Calculated properties

Formula	Case	Theory	Remark	Result
surface reaction Al(N(CH3)2)Cl2(ads) → AlCl2(ads) + N(CH3)2(ads) on the Al termination of RuAl(100)	-	r2SCAN+rVV10//rev-vdW-DF2	this method puts whole depositions too far uphill	reaction energy with each species adsorbed separately 1.39 eV
clean (111) surface of iridium	surface Ir atom (bonded to H and 9 Ir, and to Si of the adsorbate; 0.2 Å above the adsorbate-free surface's top heavy atom) beside reacted SiH2 (split into SiH (on Ir) and H (on Ir)), coverage 0.98 per nm²	PBEsol ΔSCF on r2SCAN+rVV10 geometries	its lab check passed, but had no case like this; other products may be lower	Fermi-referenced Ir 4f7/2 XPS binding energy calibrated to a single measured peak 60.68 eV; Ir 4f7/2 binding energy shift relative to the substrate peak -0.12 eV